First-principles data

IrRh2Zn (space group I-4m2), (100) surface, 5.7 Å film by r²SCAN+SOC -> vacuum work function 5.0 eV
TiPdGe (space group P-62m), Pb substitutional on Ge (next to 6 Pd and 3 Ti), 11.1% Pb by DFT (r2SCAN) -> unit-cell parameter a 6.653 angstrom, unit cell dimension c 3.758 angstrom, ⟨dNN⟩ (dopant site, 9-fold coordination) 2.751 angstrom, relative change in volume per atom 2.957 %
InBPSb (space group P3m1) by hybrid DFT (HSE06) -> unit-cell parameter a 3.886 angstrom, unit cell dimension c 6.609 angstrom, density 5.348 g cm⁻³, mean nearest-neighbor separation 2.202 angstrom, mean nearest-neighbour (NN) distance of indium for a coordination number of 4 2.567 angstrom
Hf4NiAl (space group P4/mcc) by DFT (PBEsol) (remark: without LO-TO splitting) -> highest phonon wavenumber at q = 0 (without LO–TO splitting) 432 cm^-1